First-principles data

We ran r2SCAN+rVV10 on the (10-14) surface of NaAcTeSe (R3m) and found that its surface energy is 0.45 J/m^2.
When a (001)-oriented CsY3Ga2Te4 surface (P2/m, no. 10) is calculated with r2SCAN+rVV10, the surface energy is 0.23 J/m^2.